Simulation summary

When tetragonal La5SbTe4 [I4/mmm, tetragonal] is calculated with r²SCAN+rVV10, the calculated density is 6.49 g/cm3, the decomposition energy (negative if stable) is 6 meV/atom, the cohesive energy (E_coh) is 5.19 eV atom⁻¹ and the DOS at the Fermi level is 0.62 per eV per atom.

When SrCuGe3 [I4mm] is calculated with DFT-r2SCAN, the calculated density is 6.15 g/cm3, the decomposition energy (negative if stable) is 42 meV/atom, the cohesive energy (E_coh) is 3.80 eV atom⁻¹ and the DOS at the Fermi level is 0.20 per eV per atom.

When monoclinic Co5Pt [C2/m, monoclinic] is calculated with DFT-r2SCAN, the calculated density is 11.55 g/cm3, the decomposition energy (negative if stable) is 47 meV/atom, the cohesive energy (E_coh) is 4.92 eV atom⁻¹ and the DOS at the Fermi level is 0.79 per eV per atom.

We ran r²SCAN+U on tetragonal NiMnTiO4 [P4_322, tetragonal] and found that its calculated density is 4.84 g/cm3 and its decomposition energy (negative if stable) is 2 meV/atom.

We ran r²SCAN+rVV10 on tetragonal K3VO4 [I-42m, tetragonal] and found that its calculated density is 2.66 g/cm3, its decomposition energy (negative if stable) is 59 meV/atom and its cohesive energy (E_coh) is 4.73 eV atom⁻¹.

When orthorhombic BaY2O4 [Pnma, orthorhombic] is calculated with DFT-r2SCAN, the calculated density is 5.77 g/cm3, the decomposition energy (negative if stable) is -29 meV/atom and the cohesive energy (E_coh) is 6.67 eV atom⁻¹.

When tetragonal ZrVO4 [I4_1/a, tetragonal] is calculated with DFT-r2SCAN, the calculated density is 5.35 g/cm3, the decomposition energy (negative if stable) is 36 meV/atom and the cohesive energy (E_coh) is 6.77 eV atom⁻¹.

We ran DFT-r2SCAN on tetragonal In2TeO6 [P4_2/mnm, tetragonal] and found that its calculated density is 6.77 g/cm3, its decomposition energy (negative if stable) is 24 meV/atom and its cohesive energy (E_coh) is 4.24 eV atom⁻¹.

We ran r²SCAN+U on rhombohedral CoTe6O13 [R-3, rhombohedral] and found that its calculated density is 5.96 g/cm3 and its decomposition energy (negative if stable) is 6 meV/atom.

We ran r²SCAN+rVV10 on Sr3BiN [Pm-3m] and found that its calculated density is 5.73 g/cm3, its decomposition energy (negative if stable) is -175 meV/atom and its cohesive energy (E_coh) is 3.73 eV atom⁻¹.

We ran r²SCAN+rVV10 on bcc Fe [Im-3m] and found that its calculated density is 7.96 g/cm3, its decomposition energy (negative if stable) is 0 meV/atom, its cohesive energy (E_coh) is 4.92 eV atom⁻¹ and its DOS at the Fermi level is 0.72 per eV per atom. When it is measured, the density is 7870 kg/m³ (at STP) and the cohesive energy is 416.3 kJ/mol (298 K).

We ran DFT-r2SCAN on tetragonal YbF2 [P4_2/mnm, tetragonal] and found that its calculated density is 6.92 g/cm3, its decomposition energy (negative if stable) is 103 meV/atom and its cohesive energy (E_coh) is 5.18 eV atom⁻¹. Measurements on YbF2 (Fm-3m) find a density of 7.985 g/cm³ (293 K).